First-principles data

r2SCAN molecular dynamics predicts that one impact of a neutral 50 eV Ar atom on bare TiN(100) (incident along the normal, aimed at a point 0.1 Å from the highest Ti atom, on a line that passes 0.10 Å from Ti 0.2 Å below the top and 0.10 Å from N 2.2 Å below the top, slab at 0 K, at the moment of the greatest force on the projectile) (remark: one trajectory, not a mean) has a net force on the projectile of 100.7 eV/Å, an instantaneous distance of the projectile from the nearest titanium atom of 1.33 angstrom, a depth z of the projectile (z = 0 at the topmost host atom, z > 0 below) of -1.01 angstrom and a kinetic energy E_kin of the bombarding particle of 9.57 eV. r2SCAN molecular dynamics gives one impact of a neutral 50 eV Ar atom on Cu(111) without adsorbates (incidence angle 75° from the surface normal, impact parameters 1.76 and 1.16 Å to two top-layer Cu atoms, slab at 0 K, at peak force on the projectile) (remark: one trajectory, not a mean) a net force on the projectile of 14.2 eV/Å, an instantaneous distance of the projectile from the nearest copper atom of 1.75 angstrom, a depth z of the projectile (z = 0 at the topmost host atom, z > 0 below) of -1.67 angstrom and a kinetic energy E_kin of the bombarding particle of 45.26 eV. r2SCAN molecular dynamics gives one impact of a neutral 25 eV Ar atom on Cl-saturated (2×1) dimer surface of Si(100), one Cl per dimer atom, after 3.4 nm⁻² of Cl→F exchange (incident along the surface normal, on a trajectory passing 1.55 Å from the F atom 1.5 Å above the top and 1.89 Å from the Si atom at the top, substrate at 0 K, at the moment of maximum force on the projectile) (remark: one trajectory, not a mean) a net force on the projectile of 12.1 eV/Å, an instantaneous distance of the projectile from the nearest silicon atom of 1.87 angstrom, a depth z of the projectile (z = 0 at the topmost host atom, z > 0 below) of 0.88 angstrom and a kinetic energy E_kin of the bombarding particle of 6.05 eV.